Simulation summary

formula; case; theory; remark; result
CH3NC(CH3)NCH* + O* -> CH3NC(CH3)NC* + OH* on Co (0001); -; harmonic transition-state theory on r2SCAN+rVV10//rev-vdW-DF2; the same calculation in rev-vdW-DF2 missed its lab check on barriers; "log10 of the forward rate constant in s⁻¹ (200 °C, per site at unit coverages) 1.3; log10 of the forward rate constant in s⁻¹ (300 °C, per site at unit coverages) 3.4; log10 of the forward rate constant in s⁻¹ (400 °C, per site at unit coverages) 4.9; log10 of the backward rate constant in s⁻¹ (300 °C, per site at unit coverages) 3.1"
reaction of adsorbed Al(CH3)3 with adsorbed MoCl5 to form adsorbed Al(CH3)3Cl and MoCl4 on Mo(111); -; harmonic transition-state theory on r2SCAN+rVV10//rev-vdW-DF2; "the same calculation in rev-vdW-DF2 missed its lab check on barriers; only an estimate, as no saddle converged; further bonds break past the saddle"; "log10 of the forward rate constant in s⁻¹ (200 °C, per site at unit coverages) 2.0; log10 of the forward rate constant in s⁻¹ (300 °C, per site at unit coverages) 4.3; log10 of the forward rate constant in s⁻¹ (400 °C, per site at unit coverages) 5.9; log10 of the backward rate constant in s⁻¹ (300 °C, per site at unit coverages) 13.1"
the reaction SiHCl3* → SiCl3* + H* on Si-terminated NbSi2(10-12) precovered with 6.5 Br per nm²; 1.53 nm² cell; harmonic transition-state theory on r2SCAN+rVV10//rev-vdW-DF2; "the same calculation in rev-vdW-DF2 missed its lab check on clean surfaces' barriers; the surface itself rearranges; the barrier may be too high, as the path starts above the reactants' lowest state; the layer rearranges into a higher form than its reference, and a lower one may exist; may be too fast, as any rise to the separated fragments isn't counted"; "log10 of the forward rate constant in s⁻¹ (200 °C) -3.4; log10 of the forward rate constant in s⁻¹ (300 °C) -0.8; log10 of the forward rate constant in s⁻¹ (400 °C) 1.0"
the reaction MoO(OH)Br2* + H* → MoOBr2* + H2O* on Mo/Si-terminated tetragonal MoSi2(110); -; harmonic transition-state theory on optB88-vdW//rev-vdW-DF2; "the same calculation in rev-vdW-DF2 missed its lab check on barriers; the saddle is only one stage's, and another may be higher; DFT didn't follow the whole path"; "log10 of the forward rate constant in s⁻¹ (200 °C, per site at unit coverages) -7.2; log10 of the forward rate constant in s⁻¹ (300 °C, per site at unit coverages) -3.7; log10 of the forward rate constant in s⁻¹ (400 °C, per site at unit coverages) -1.2; log10 of the backward rate constant in s⁻¹ (300 °C, per site at unit coverages) 1.2"